Simulation summary

We ran PBEsol on HSE06 geometries on the In–Ta complex (InHf–TaHf) in baddeleyite-type HfO₂ (charge +1, spin 1/2, about C1 symmetry, nucleus: Ta with 7 O at 1.93 to 2.25 Å, part of the defect, 3.71 Å from the atom with the most spin) (remark: transition-metal guests' couplings missed their lab check; the PAW potential made test molecules' isotropic parts too large; the isotropic part lacks core polarization) and found that its isotropic hyperfine coupling constant of ¹⁸¹Ta is -6.42 MHz.